DFT results

1. PdAu₅Bi₄ (I4): r2SCAN 16 component of the elastic stiffness tensor in Voigt notation 13.4 GPa
2. BaCuMg2S4 (Cmcm): r2SCAN Fermi-level density of states 0.52 per eV per atom
3. Ca₂Ru₂Si₂B (C2/m): r2SCAN (remark: metallic, and in good metals electrons carry most of the heat) B/G ratio 1.63, longitudinal acoustic velocity 5.95 km s⁻¹, transverse sound velocity 3.46 km s⁻¹, mean sound velocity vm 3.83 km s⁻¹, Debye temperature θD 437 K, minimum lattice contribution to the thermal conductivity 1.1 W/(m K)
4. Rb₄BeH₆ (Cm): r2SCAN average volume of rubidium atoms by Bader partitioning 30.5 Å^3, average volume of beryllium atoms by Bader partitioning 2.3 Å^3, average volume of hydrogen atoms by Bader partitioning 18.1 Å^3